DFT results

compound & symmetry & theory & result \\
\hline
MgIn$_6$Ti(BO$_3$)$_8$ & R$\bar{3}$ & r2SCAN meta-GGA & net magnetic moment μ 0.00 μ_B/atom \\
LiBiO$_2$(OH)$_2$(1 0 0) & C2/m & r²SCAN+rVV10 & surface formation energy 0.40 J m-2 \\
MgPtTe4 & P2/m & r²SCAN+rVV10 & density 7.62 g/cm^3; E$_{coh}$ per atom 3.43 eV atom⁻¹; density of states at the Fermi level 0.323 per eV per atom \\
LiPt2Ge & I4/mcm & r2SCAN meta-GGA & net magnetic moment μ 0.00 μ_B/atom \\